DFT results

- Be2Hg4Te5Se in Cm, no. 8: MACE-MPA-0+D3(BJ) (machine-learned potential) E_f -0.19 eV/atom
- TaCo5 in Cmmm: r²SCAN+rVV10 E_f -0.03 eV/atom
- PbTa2O6 in P4/mmm: r²SCAN E_f -2.73 eV/atom
- MgLu2HfO6 in R-3, no. 148: optB86b-vdW (remark: doubtful: it includes the strain energy of another functional's geometry) E_f -3.53 eV/atom
- Sc5InYN7 in R3m, no. 160: HSE06 (remark: doubtful: it includes the strain energy of another functional's geometry) E_f -1.69 eV/atom
- ScNb2Si2 in P4/mbm, no. 127: HSE06 E_f -0.83 eV/atom
- MgZn3Si4As8 in P1: r²SCAN E_f -0.30 eV/atom
- Cr3Si-type Nb3Rh: HSE06 E_f -0.40 eV/atom
- Al7As4Sb3 in R3m, no. 160: PBEsol E_f -0.26 eV/atom
- RuPtZnAl in F-43m, no. 216: HSE06 E_f -0.79 eV/atom
- Cu2GeSSe2 in Cmc2_1, no. 36: PBEsol E_f -0.25 eV/atom
- ZnGa2Se2Te2 in P1, no. 1: r²SCAN+D3(BJ)-ATM (remark: doubtful: it includes the strain energy of another functional's geometry) E_f -0.59 eV/atom
- Cd4BeSeTe4 in I-4m2: PBEsol E_f -0.38 eV/atom
- Fr2PBr5 in I4mm: PBEsol E_f -1.20 eV/atom
- Rb2NaNbSe4 in I-42m, no. 121: PBEsol E_f -1.02 eV/atom
- Sn4MgS5 in R-3m, no. 166: r²SCAN E_f -0.62 eV/atom
- YAlF6 in Fm-3m, no. 225: RPA@r²SCAN E_f -4.09 eV/atom
- Sn2S3Se in P-3m1: r²SCAN (remark: doubtful: it includes the strain energy of another functional's geometry) E_f -0.49 eV/atom
- Hg4ZnSe2Te3 in Imm2: SOGGA E_f -0.19 eV/atom
- TiAgAl2 in P4/mmm, no. 123: OFR2 E_f -0.27 eV/atom
- PdIn2 in Fm-3m, no. 225: BEEF-vdW E_f -0.35 eV/atom
- CdPdAu6 in I4/mmm, no. 139: r²SCAN E_f -0.14 eV/atom
- KRbMg3GeP4 in P2: PBEsol E_f -0.51 eV/atom
- Ge8SnSi in Cm, no. 8: PBEsol E_f 0.03 eV/atom
- VSn2S3Se3 in R3, no. 146: rVV10 E_f -0.50 eV/atom
- Ti2PtAuIn2 in P-6m2: PBEsol E_f -0.45 eV/atom
- Cd4PbS5 in R3m, no. 160: r²SCAN+rVV10 (remark: doubtful: it includes the strain energy of another functional's geometry) E_f -0.72 eV/atom
- NaLi2LaP2 in P-3m1: PBEsol E_f -0.94 eV/atom
- AgCuNi2O4 in P-6m2: optB88-vdW (remark: doubtful: it includes the strain energy of another functional's geometry) E_f -0.86 eV/atom
- BaCuSeF in P4/nmm: HSE06 E_f -2.25 eV/atom
- CaNiZn in Imma, no. 74: r²SCAN+rVV10 (remark: doubtful: it includes the strain energy of another functional's geometry) E_f -0.19 eV/atom
- RuAuZn2 in Fm-3m, no. 225: PET-MAD-S 1.6 (machine-learned potential) E_f -0.14 eV/atom